formula	symmetry	case	functional	result	measured
tetragonal Ag5FCl4	I4/mmm, #139	-	r2SCAN	calculated density 5.455 g cm⁻³; mean NN distance 2.536 angstrom; lattice parameter along the a axis 8.998 angstrom; c-axis lattice parameter 5.265 angstrom; ⟨d⟩ from the Cl site to its 5 NNs 2.696 angstrom	-
HfSn2ZrSe8	P3m1	-	r2SCAN+rVV10	calculated density 6.074 g cm⁻³; mean NN distance 2.697 angstrom; lattice parameter along the a axis 3.799 angstrom; c-axis lattice parameter 24.91 angstrom; ⟨d⟩ from the Zr site to its 6 NNs 2.695 angstrom	-
orthorhombic SrSO	Imm2, #44	-	HSE06	calculated density 3.543 g cm⁻³; mean NN distance 1.930 angstrom; lattice parameter along the a axis 4.489 angstrom; b lattice parameter 6.009 angstrom; c-axis lattice parameter 4.715 angstrom; ⟨d⟩ from the Sr site to its 2 NNs 2.453 angstrom	-
orthorhombic ordered Cd0.25Hg0.25Zn0.5S	Ama2, #40	-	HSE06	calculated density 5.226 g cm⁻³; mean NN distance 2.397 angstrom; lattice parameter along the a axis 8.021 angstrom; b lattice parameter 8.045 angstrom; c-axis lattice parameter 11.27 angstrom	-
YAuZn	Pnma	-	r2SCAN	calculated density 9.571 g cm⁻³; mean NN distance 2.747 angstrom; lattice parameter along the a axis 6.968 angstrom; b lattice parameter 4.508 angstrom; c-axis lattice parameter 7.760 angstrom; ⟨d⟩ from the Y site to its 16 NNs 3.306 angstrom	-
monoclinic GaCuBeSe3	Cc, #9	-	HSE06	calculated density 5.169 g cm⁻³; mean NN distance 2.283 angstrom; lattice parameter along the a axis 6.681 angstrom; b lattice parameter 11.58 angstrom; c-axis lattice parameter 6.680 angstrom; angle between the a and c axes of the conventional cell 109.4 °	-
inverse spinel Fe3O4	-	-1% uniaxial strain along [110]	r2SCAN	calculated density 5.267 g cm⁻³; mean NN distance 1.926 angstrom; minimum distance from Fe to its nearest neighbors 1.874 angstrom; d_max from Fe to its first coordination shell 2.077 angstrom; mean strain normal to the load axis 0.644 %	unstrained Fe3O4 (magnetite, Fd-3m): density = 5.17 g/cm³ (specific gravity)
monoclinic Al4NP2Sb	Pm, #6	-	r2SCAN	calculated density 3.295 g cm⁻³; mean NN distance 2.179 angstrom; lattice parameter along the a axis 6.573 angstrom; b lattice parameter 3.726 angstrom; c-axis lattice parameter 6.672 angstrom; angle between the a and c axes of the conventional cell 109.5 °	-